Calculated properties

## CO2 adsorbed on bare bixbyite In2O3(111), coverage 0.56 per nm², intact
r2SCAN+rVV10 results
closest bonding distance of adsorbate O to surface In: 2.11 Å
closest bonding distance of adsorbate C to surface O: 1.43 Å
largest Δr(C–O) upon adsorption: 0.143 Å

## clean InP(110) with adsorbed O₂, coverage 0.68 per nm², intact
r2SCAN+rVV10 results
remark: a bond of the surface opens
closest bonding distance of adsorbate O to surface In: 2.14 Å
closest bonding distance of adsorbate O to surface P: 1.68 Å
largest change in oxygen-oxygen bond length on adsorption: 0.341 Å